First-principles data

| crystal | symmetry | measured | theory | calculated energy band gap [eV] |
|---|---|---|---|---|
| Mn₃YBa₂O₈ | P4/mmm | - | r2SCAN+U | 0.0 |
| high-temperature clinoenstatite (magnesium metasilicate) | - | MgSiO3 (enstatite, Pbca): band gap = 8.8 eV (300 K, normal-incidence specular reflectance) | DFT-HSE06 | 6.6 |
| triclinic CaBi<sub>7</sub>Ti<sub>6</sub>O<sub>24</sub> | #1 | - | DFT-r2SCAN | 0.2 |
| cubic LiYPtGe | #216 | - | DFT-HSE06 | 1.1 |
| orthorhombic CoMoSeO<sub>6</sub> | #18 | - | DFT-HSE06 | 3.8 |
| tetragonal NaPuF<sub>4</sub> | #123 | - | DFT-HSE06 | 3.5 |
| orthorhombic YZrCo<sub>8</sub>B<sub>2</sub> | #65 | - | DFT-r2SCAN | 0.0 |
| trigonal Cs<sub>3</sub>CaZn<sub>2</sub>F<sub>9</sub> | #164 | - | DFT-HSE06 | 7.4 |
| MgNi6In6 | Immm | - | DFT-r2SCAN | 0.0 |
| tetragonal LuAP | #140 | - | DFT-HSE06 | 5.7 |
| tetragonal Ta<sub>2</sub>WO<sub>6</sub> | #136 | - | DFT-HSE06 | 1.0 |
| rhombohedral Cs<sub>4</sub>SrH<sub>6</sub> | #167 | - | DFT-HSE06 | 4.0 |